Formula, Symmetry, System, Theory, Result
Ir6CoGa5, Immm, "neutral Ir vacancy (8-fold site), 24-atom cell", DFT (PBEsol), DOS near EF (about ±0.4 eV) 0.563 states/eV per atom; spin polarization near EF -32.85 %; M_tot per cell 4.259 μB; largest atomic spin magnetic moment 1.688 μB
orthorhombic W5Mo3, Pmm2, "neutral molybdenum monovacancy (next to 6 Mo and 2 W), 32-atom host supercell", HSE06 hybrid DFT, DOS near EF (about ±0.4 eV) 0.406 states/eV per atom
SrMgAu2Zn, C2, -, DFT (PBEsol), DOS near EF (about ±0.4 eV) 0.461 states/eV per atom
orthorhombic CaPtSb, Pnma, "arsenic substituting for antimony, 25% As-doped", r2SCAN meta-GGA, DOS near EF (about ±0.4 eV) 0.389 states/eV per atom
HfV2P, Cmcm, -, r²SCAN+SOC, DOS near EF (about ±0.4 eV) 0.508 states/eV per atom
hexagonal Cr2RhN, P-6m2, -, r2SCAN meta-GGA, DOS near EF (about ±0.4 eV) 0.848 states/eV per atom
orthorhombic Rh2Sb, Pnma, -, DFT (PBEsol), DOS near EF (about ±0.4 eV) 0.650 states/eV per atom
D022 VAl3, -, "arsenic substituting for vanadium, sublattice concentration 1/9", rev-vdW-DF2, DOS near EF (about ±0.4 eV) 0.355 states/eV per atom